Calculated properties

- interstitial carbon at an asymmetric 64° grain boundary in hexagonal close-packed ruthenium, boundary planes (8 $\bar{9}$ 1 12)/(3 2 $\bar{5}$ $\bar{1}$8), site ranked 101 of 106 by stability with a machine-learned interatomic potential (1 = most stable), 0.8 solute atoms/nm²: DFT (r2SCAN) shortest C-Ru contact 1.85 Å, Bader partial charge on the C solute -0.68 e, Voronoi polyhedron volume of the C impurity 9.5 Å3